hydroxylated (101) face of α-cristobalite SiO2 with 4.9 OH nm⁻² present as single silanols, band of the bend of OH bonded to Si (mixed with the Si-O stretch of OH bonded to Si; the higher in wavenumber of 2 such; one mode per cell) at the reacting site after the step O-H* + HfCl4 → O-HfCl3* + HCl, 1.6 nm² supercell by rev-vdW-DF2 (remark: not checked against measurements; the product may have lower forms) -> IIR per cell (E ⊥ surface) 48 km/mol
Si(100)-2×1 saturated with one OH and one H per dimer (OH groups aligned on one side of the row), band of the Hf-Cl stretch of Cl bonded to Hf (3 modes per cell) at the reacting site before the step O-H* + O-HfCl3* → (O)2HfCl2* + HCl (earlier: HfCl4 binds at O-H and loses Cl as HCl), 1.2 nm² supercell by rev-vdW-DF2 (remark: not checked against measurements) -> IIR per cell (E ⊥ surface) 31 km/mol
OH-terminated amorphous InGaZnO4 (6.9 OH nm⁻²), band of the bend of OH bonded to Hf and In (the lower in wavenumber of 2 such; one mode per cell) at the reacting site before the step O-HfCl3* + H2O → O-HfCl2(OH)* + HCl (earlier: HfCl4 binds at O-H and loses Cl as HCl), 1.2 nm² supercell by rev-vdW-DF2 (remark: not checked against measurements; one small patch, and a learned potential made the glass; other bonds also changed, which the equation doesn't show) -> IIR per cell (E ⊥ surface) 38 km/mol
β-Si3N4(0001) with 6.0 NH2 and 6.0 NH per nm², band of the N-H stretch of weakly hydrogen-bonded NH2 bonded to Hf and Si (the higher in wavenumber of 2 such; one mode per cell) at the reacting site after the step N-H* + HfBr4 → N-HfBr3* + HBr, 1.5 nm² cell by r²SCAN+rVV10 (remark: not checked against measurements; the product may have lower forms) -> IIR per cell (E ⊥ surface) 5.8 km/mol
H-saturated Si0.5Ge0.5(100)-(2×1) with one H per dimerized surface atom, band of the antisymmetric C-H stretch of CH3 bonded to N (mixed with the antisymmetric C-H stretch of CH3 bonded to C; the higher in wavenumber of 2 such; one mode per cell) at the reacting site after the step Si-H* + Hf(NEtMe)4 → Si-Hf(NEtMe)3* + HNEtMe, 1.2 nm² supercell by PBEsol (remark: not checked against measurements; one random arrangement of the alloy; the product may have lower forms) -> IIR per cell (E ⊥ surface) 0.0 km/mol